Computed values

ordered CrTeCl₀.₅I₀.₅ (Pmm2, no. 25) was studied in PBEsol+DMFT, where its highest long-lived on-site d-electron moment in the paramagnetic (PM) phase equals 3.531 Bohr magnetons and its maximum instantaneous local moment of a d shell equals 3.713 Bohr magnetons.